| crystal | space group | functional | remark | result |
|---|---|---|---|---|
| Bi3OsO7 | P21 | DFT-HSE06 | - | theoretical min. direct gap 1.87 eV |
| intermetallic TaFe₃ | No. 166 | DFT-r2SCAN | - | compression modulus 181 GPa |
| dithulium trisulfide (Tm₂S₃) | No. 193 | DFT-r2SCAN | - | rigidity modulus 30 GPa; elastic modulus (E) 64 GPa |
| GdFe3Si2 | P6/mmm | DFT-r2SCAN | - | formation energy from the elements -0.4 eV per atom |
| Fe3Ni | P63/mmc | DFT-PBEsol | - | volume 10 Å3/atom |
| Fe₅AgSe₂ (iron silver selenide) | No. 99 | r2SCAN+rVV10 | - | formation energy from the elements -0.1 eV per atom |
| intermetallic MgHfZn₂ | No. 156 | DFT-r2SCAN | the magnetic order is undecided | net magnetization 0.2 μB per atom |
| Cs₅BaMg₆Mn₆Bi₁₂ | No. 47 | DFT-r2SCAN | - | mass density 6.12 g/cc; energy relative to competing phases 18 meV per atom; energy of cohesion 2.51 eV per atom; electronic density of states at the Fermi level N(EF) 0.25 per eV per atom |